{"formula": "Au2CuZn4", "sg": "R-3m", "case": "(0001) surface, 6.8 Å film", "xc": "HSEsol", "remark": "doubtful", "work function [eV]": 3.92}